First-principles data

According to r2SCAN+rVV10, rhombohedral MgGe3Te4 (R3m) has a density of 5.85 g/cm³, an energy above competing phases of 33 meV/atom and a cohesive energy of 3.28 eV/atom.
According to r2SCAN+rVV10, orthorhombic CsRbInSb2 (Pnma) has a density of 4.46 g/cm³, an energy above competing phases of 38 meV/atom and a cohesive energy of 2.49 eV/atom.
According to DFT (r2SCAN), hexagonal SrMgOTe (P63mc) has a density of 4.27 g/cm³ and a cohesive energy of 4.23 eV/atom.
According to DFT (r2SCAN), Nb2Cr2C3 (C2/m) has a density of 6.95 g/cm³, an energy above competing phases of -6 meV/atom, a cohesive energy of 6.47 eV/atom and a states at Fermi level of 0.30 per eV per atom.
At the r2SCAN+U level, monoclinic TlCuO (C2/m) shows a density of 7.63 g/cm³ and an energy above competing phases of 47 meV/atom.
According to DFT (r2SCAN), tetragonal Li2YScC2 (P-4m2) has a density of 3.44 g/cm³, an energy above competing phases of 82 meV/atom and a cohesive energy of 4.70 eV/atom.
According to r2SCAN+rVV10, tetragonal Tl4WO5 (I4) has a density of 10.17 g/cm³, an energy above competing phases of -6 meV/atom and a cohesive energy of 4.67 eV/atom.
At the DFT (r2SCAN) level, scheelite lutetium niobate (I41/a) shows a density of 7.73 g/cm³, an energy above competing phases of -102 meV/atom and a cohesive energy of 7.11 eV/atom.
According to r2SCAN+U, monoclinic TaV3O10 (Pc) has a density of 5.47 g/cm³ and an energy above competing phases of 67 meV/atom.
According to DFT (r2SCAN), CaAlO(BO3) (Pccn) has a density of 2.61 g/cm³, an energy above competing phases of 10 meV/atom and a cohesive energy of 6.46 eV/atom.
At the r2SCAN+rVV10 level, β-tin(II) sulfide shows a density of 5.25 g/cm³, an energy above competing phases of 23 meV/atom and a cohesive energy of 3.77 eV/atom. When SnS (Pnma) is measured, the cohesive energy is 3.53 eV per atom (heats of formation). When SnS (herzenbergite, GeS type, Pnma) is measured, the density is 5.197 g/cm³ (298 K, X-ray diffraction).
At the DFT (r2SCAN) level, O3-NaScO2 (R-3m) shows a density of 3.58 g/cm³, an energy above competing phases of -196 meV/atom and a cohesive energy of 5.81 eV/atom.